At the HSE06 level, tetragonal CuAlSiSe4 (I-4, No. 82) (temperature: 300) shows a κ_L,c (300 K, BTE, HSE06) of 6.16 W/m-K.

At the r2SCAN level, alpha-Ta5Si3 shows a width of the hyperbolic energy window of 0.00 eV, a CIELAB chroma of 2, a CIELAB lightness of 78, an a* (redness/greenness) of 1, a b* value of 2 and a minimum plasma energy over polarizations of 2.45 eV.